{"formula": "monoclinic LaO9V3(111) slab", "sg": "No. 11", "xc": "DFT (r2SCAN)", "anion-site hydrogen adsorption energy ΔE_ads [eV]": -0.59}
{"formula": "trigonal Cr2O6U(0001) slab", "sg": "No. 162", "case": "on: anion", "xc": "DFT (r2SCAN)", "anion-site hydrogen adsorption energy ΔE_ads [eV]": -0.83}
{"formula": "triclinic FeO8W2Y(010) slab", "sg": "No. 2", "xc": "r2SCAN+U", "anion-site hydrogen adsorption energy ΔE_ads [eV]": 0.04}
{"formula": "3R-cuprous ferrite(01-12) slab", "xc": "r2SCAN+U", "anion-site hydrogen adsorption energy ΔE_ads [eV]": -0.47}
{"formula": "triclinic Li3Mn3NiO8(01-1) slab", "sg": "No. 2", "xc": "r2SCAN+U", "anion-site hydrogen adsorption energy ΔE_ads [eV]": -0.71}
{"formula": "α-MnMoO4-type CrVO4", "sg": "C2/m", "case": "(110) surface, on: anion, u: V 3", "xc": "r2SCAN+U with 3 eV on V", "anion-site hydrogen adsorption energy ΔE_ads [eV]": -0.84}
{"formula": "orthorhombic lithium chromium titanate(110) slab", "sg": "No. 74", "xc": "r2SCAN+U", "anion-site hydrogen adsorption energy ΔE_ads [eV]": -0.28}
{"formula": "double perovskite FeMn2O6Sb(11-3) slab", "xc": "r2SCAN+U", "anion-site hydrogen adsorption energy ΔE_ads [eV]": -1.25}